First-principles data

* Pr3IrTe2 (C2/m): r²SCAN mean atomic volume 31 Å³ per atom
* Ni2ZrSn (Fm-3m), (331) surface plane, without spin polarization: r²SCAN workfunction 4.3 eV